Simulation summary

GaBPSb in P3m1, at 3 GPa | DFT (r2SCAN) | calculated minimum direct band gap: 1.203 eV
Si4GeC3 in P-43m, #215 | DFT (PBEsol) | theoretical density: 3.640 g/cm3 | mean nearest-neighbour distance: 1.991 Å | a-axis lattice constant: 4.654 Å | mean nearest-neighbour (NN) distance of carbon for a coordination number of 4: 1.961 Å | mean nearest-neighbour (NN) distance of germanium for a coordination number of 4: 2.203 Å
Ti2RuCu in P4mm | DFT (PBEsol) | basal-plane ρλ: 10.45 10⁻¹⁶ Ω m² | bulk resistivity × MFP, c direction: 8.627 10⁻¹⁶ Ω m² | ν (Hill average): 0.315 | polycrystalline P-wave velocity: 5.880 km/s | aggregate shear-wave velocity VS: 3.058 km/s | ΘD (elastic): 422.0 K
Ta2RuCu in P4mm, #99 | r2SCAN+D3(BJ) | heat of formation: -0.14 eV atom⁻¹
hcp Re in P63/mmc, #194 | DFT (PBEsol) | electrical resistivity at 300 K: 12.5 μΩ cm; vs lab value: resistivity = 19.3 μΩ cm (hexagonal, 298 K)
NbCoCuAl in P4mm, #99 | DFT (PBEsol) | average volume per atom: 13.0 Å³/atom
HfSiSe4 in I41/amd, #141 | DFT (PBEsol) | effective mass of electrons: 0.19 m_0
NbCo2Al in P4/mmm, #123 | DFT (PBEsol) | B0: 210 GPa
SiGe3O8 in Immm, #71 | DFT (PBEsol) | average volume per atom: 9.0 Å³/atom
zinc-blende ZnS in F-43m, -0.8% biaxial strain in the (001) plane | rev-vdW-DF2 | harmonic mean of the directional hole effective masses: 0.356 m_0 | E_strain: 0.734 meV atom⁻¹ | mean in-plane stress σ∥ (positive = tensile): -0.706 GPa; vs lab value: unstrained ZnS (zincblende, F-43m): hole mass = 0.59 m_e (300 K)
face-centered cubic Li, (110)-plane biaxial strain: +3.6% | DFT (PBEsol) | e-ph coupling constant: 0.340 | electronic mean free path ℓ at 300 K: 11.67 nm; vs lab value: unstrained Li (phase not stated): electron–phonon coupling constant = 0.45 (point-contact (transport-like) lambda, free-electron model, point-contact spectroscopy)
K3LiBr4 in Pm-3m, #221 | DFT (PBEsol) | theoretical density: 2.881 g/cm3 | mean nearest-neighbour distance: 3.174 Å | a-axis lattice constant: 6.348 Å | mean nearest-neighbour (NN) distance of lithium for a coordination number of 6: 3.174 Å | mean nearest-neighbour (NN) distance of potassium for a coordination number of 6: 3.174 Å
Ti4Fe3Re in Im-3m, #229 | DFT (PBEsol) | density of states within about 0.4 eV of the Fermi energy: 0.572 states/eV per atom | Voigt–Reuss–Hill shear modulus: 105.0 GPa | VRH-averaged elastic modulus E: 271.2 GPa | largest normal-mode wavenumber at the simulation cell's Brillouin-zone center: 333.9 cm-1 | ΔH_mix relative to TiRe (Pm-3m) and TiFe (Pm-3m): 27.84 meV atom⁻¹ | ν (Hill average): 0.291
BeZnS2 in R3m, #160 | DFT (PBEsol) (remark: without LO-TO splitting) | highest-frequency Γ mode without LO–TO splitting: 574 cm-1
MgSnO2 in R3m, #160 | DFT (r2SCAN) | theoretical density: 4.725 g/cm3 | mean nearest-neighbour distance: 2.052 Å | a-axis lattice constant: 3.300 Å | ⟨d⟩ from the Sn site to its 4 NNs: 2.391 Å
beta-SiC | revPBE+D3 | harmonic mean of the directional hole effective masses: 0.502 m_0; vs lab value: hole mass = 0.45 m_e (3C)